Formula & Space group & Case & Theory & Remark & Result \\
\hline
Ga on Si's site near the interface of SiO2 on the polar faces of Al0.25Ga0.75N & - & 2.3 Å into the amorphous SiO2 from interface 1, the metal face, (0001), of Al0.25Ga0.75N against SiO2, at a site bonded to 4 O & HSE06 & one site in one model; a metastable level; includes a wider rearrangement of the stack; involves a charge at which the stack's own anions bond to each other; not converged with the cell's size; this method missed its lab check; includes rebonding & 1D configuration coordinate offset ΔQ, charge states +1/0 16.8 amu^½ Å \\
EtOH adsorbed on hydroxylated MgO(111), with 13.1 bridging OH per nm² & - & adsorbed without dissociation, 1.09/nm² & r2SCAN+rVV10 & - & Bader net charge on the adsorbed molecule or its fragments -0.04 e; VL shift upon adsorption 0.58 eV \\
Ge(100)-p(2×2) (clean, buckled dimers) & - & O atom (bonded to C, and to Ge of the surface) of intact adsorbed acetone, coverage 0.78 × 10¹⁴ cm⁻² & HSE06 ΔSCF on r2SCAN+rVV10 geometries & not checked against measurements & core-level O 1s binding-energy shift (relative to O bonded to C in gaseous acetone) -2.78 eV \\
beta-Ga2O3 & - & point defect Bi_Ga, Ga site surrounded by 6 O atoms averaging 2.00 Å away, m_tot(q = +1) = 1 μB, m_tot(q = 0) = 0 μB & DD-r2SCAN + one-dimensional multiphonon theory with HSE06 coupling & the host also self-traps holes; such values missed their lab check badly, and real capture can be far faster & direct MPE hole capture cross section at 300 K (initial charge 0) 2e-24 cm² \\
T-phase (P42/nmc) Hf0.5Zr0.5O2 (112) film with 8 layers of metal ions and vacuum on both sides & - & hkl relative to a 3.6 Å × 3.6 Å × 5.2 Å cell, alternating Hf and Zr cation planes, each surface covered with 1 HCl per 37 Å² cell & r2SCAN+rVV10 & not checked against measurements; it may have no barrier to the lower form; rough, as the bare film leaves this phase; only metastable & mean HCl uptake energy per molecule, relative to the adsorbate-free film (negative if downhill) -2.245 eV \\
cluster-model (Si10, H-capped, (111)-like) corner SiF-Si bond under oxidation by H2O2 with NH3 in aqueous solution & - & extra explicit H2O: 3, etchant: 1 M and preassociated, oxidation: multistep & PBE0-D3(BJ)/SMD//B3LYP-D4 & this method missed its lab check & Gibbs free energy of activation ΔG‡ at 25 °C for the greatest climb from the reactants or any previously reached minimum 39.1 kJ/mol; common logarithm of the transition-state theory (TST) rate per bond per second with 1 molar pre-associated etchant at 25 °C 6.0 \\
H interstitial near the amorphous HfO2/monolayer WS2 interface & - & on the a-HfO2 side, 6.0 Å from interface 1, bonds: 1 O at charge +1, 2 Hf at charge -1 & HSE06+D3(BJ) & one site in one model; a metastable level; this method missed its lab check & trap level Et(0/-1) measured from EV of the WS2 monolayer 0.94 eV; adiabatic (0/-1) trap level below the monolayer WS2 conduction band 1.13 eV; Et − Ev (0/-1), a-HfO2 2.24 eV; separation between the amorphous HfO2 conduction-band edge and the 0/-1 trap level, EC − Et 3.32 eV \\
amorphous InGaZnO4 cooled from the melt at 3 K/ps & - & Ga atom (bonded to 5 O; 3.91 Å from the defect) at an O vacancy with one H 2.2 Å away (charge -1; as H on metal; the missing O was bonded to 1 In, 1 Ga and 2 Zn; the metals nearest to the vacant site are Ga at 1.7 Å, Zn at 1.8 Å, Zn at 2.3 Å, In at 2.4 Å and Zn at 2.9 Å) & HSE06 on r2SCAN geometries & such values missed their lab check; a learned potential made the glass; metals trap two of the electrons, and in HSE06 such forms are almost never as stable as charge +1 & C_Q(⁷¹Ga) -13.4 MHz \\
α-cristobalite SiO2(101) with 4.9 single silanols per nm² & - & reaction O-SiH2(NEt2)* + OH → O-SiH2(OH)* + NEt2 (ligand's substitution by a radical; following O-H* + SiH2(NEt2)2 → O-SiH2(NEt2)* + HNEt2; the grafted Si is bonded to one O of the surface), 1.63 nm² cell & ωB97M-V//r2SCAN+rVV10 & not checked against measurements; no saddle was found & overall barrier height, largest energy difference between any state and a later, higher one, counting desorption 0.74 eV \\
an intermediate of the gas-phase ligand exchange IrCl(CO)3 + SiH2Cl2 → IrH(CO)3 + SiHCl3 & - & singlet, whose only reacting bonds are the old Ir-Cl and the new Ir-H & ωB97X-D3(BJ) & - & entropy change from the isolated reactants at 298 K and 1 bar -169.4 J/(mol K); length of the additional Ir-Si bond between the two reactants 2.38 angstrom; Ir–Si Mayer BO (additional inter-reactant bond) 0.75; q_Hirshfeld (first reactant fragment) 0.16 e \\
HfO2(001) (monoclinic, clean surface) & - & C atom (in C4F4; bonded to 2 F and C, and to O of the surface) of reacted hexafluorobutadiene (split into C4F4 (on Hf and O) and 2 × F (on Hf)), coverage 0.95 × 10¹⁴ cm⁻² & r2SCAN on r2SCAN+rVV10 geometries & the surface is metastable, as it has a lower form; other products may be lower & Bader effective charge of carbon in the ground state 1.67 e \\
beta-Si3N4 & - & P_Si–P_Si complex, total magnetization (μB): 0 for q = 0, 1 for q = -1 & HISS & it has rearranged away from the named sites; one charge is never the lowest (negative U); from an extrapolated curve; such values missed their lab check & reorganization energy in charge state -1, from the optimized geometry of charge state 0 1.84 eV; S (q = -1, from the q = 0 geometry) 45 \\
4H-SiC & #186 & S_C–B_C complex, 4H polytype, charge 0, spin 1/2, on the hexagonal site of C and the quasi-cubic site of C, about C1 symmetry, nucleus: C with 4 Si at 1.84 to 1.90 Å, 1.84 Å from the atom with the most spin & r2SCAN on HSE06 geometries & probably depends on the cell's size; rough, as it's sensitive to the k-mesh; in a test radical the isotropic part was over 25% off the all-electron value & isotropic ¹³C hyperfine coupling constant 32.4 MHz; anisotropic ¹³C HFC A_aniso (A∥ = A_iso + 2A_aniso) 1.60 MHz \\
oxidation of the Si–H bond in SiH(OH)2-H by HO2⁻ in water & - & multistep oxidation in 1 M etchant with 3 extra explicit solvent waters & r2SCAN-D4/SMD//B3LYP-D4 & this method missed its lab check & Gibbs free energy of activation ΔG‡ at 25 °C for the greatest climb from the reactants or any previously reached minimum 34.0 kJ/mol; log10 of the per-bond transition state theory rate in s⁻¹ at 25 °C in 1 M etchant 6.8 \\
SiHCl3 adsorbed on bare InP(110) & - & coverage 0.68 per nm², intact & r2SCAN+rVV10 & this method missed its lab check; at best metastable, as a reacted form is lower in r2SCAN+rVV10 & Ead (negative values indicate attraction to the surface) -0.57 eV \\
O-O bond scission in adsorbed O2 to give 2 O* on Ir(111) precovered by 7.8 Cl nm⁻² & - & cell cross-section 1.03 nm^2 & rev-vdW-DF2 & the layer rearranges into a higher form than its reference, and a lower one may exist; the search may have missed a lower arrangement of the layer & d(O–O) at the saddle point for the bond being cleaved 1.71 angstrom; imaginary frequency of the transition state (magnitude, rigid slab) 370 cm-1; Q_ads^TS (Bader, net) -0.84 e; ZPVE correction to the forward barrier height -0.03 eV \\